Simulation summary

Crystal, Symmetry, Case, Method, Remark, Result
P substituting for Co at the coincidence interface of Si-terminated CoSi2(111) with N-terminated wurtzite AlN(000-1), -, "areal solute density 1/1.10 nm⁻², commensurate 9:13 surface cells, θ = 13.9°, ε(AlN) = 0.7%, 0.7%", RPBE, "the same calculation in r2SCAN missed its lab check; an idealized interface, with no sites tried inside the AlN; the conductor would break within itself first", Rice-Wang change in the work of separation per solute atom (negative if embrittling) (solute on the CoSi2 fracture surface) -1.16 eV
amorphous InGaZnO4 of low density (5.24 g/cm³), -, H on metal at an O vacancy holding one H (charge -1; with two electrons trapped on metals), LAK on r2SCAN geometries, "such values missed their lab check, which had only other elements; a learned potential made the glass; some sites may ionize in a larger cell; some sites include a lasting rearrangement of the glass; most sites are probably less stable than at charge +1", size of the quadrupole coupling C_Q of ²H (mean over the 7 sites where it's bonded to 1 In and 1 Zn) 0.062 MHz; size of the quadrupole coupling C_Q of ²H (mean over the 3 sites where it's bonded to 2 Zn) 0.070 MHz
rhombohedral barium titanate, R3m, lead replacing barium (Pb(Ba)), DFT-r2SCAN, -, "distance from the Pb atom to its nearest neighbour, O (charge +2) 2.23 Å; displacement of the Pb atom from the lattice site (charge +2) 0.63 Å"
sapphire (alumina), -, "gallium–nitrogen complex (Ga(Al)–N(O)), charge 0, spin 1/2, about C1 symmetry, nucleus: Al with 5 O at 1.84 to 2.02 Å and 1 N at 2.03 Å, 2.03 Å from the atom with the most spin", DFT-HSE06, the isotropic part lacks core polarization, isotropic ²⁷Al hyperfine coupling a 2.81 MHz; axial ²⁷Al hyperfine coupling b (A∥ = a + 2b) 3.60 MHz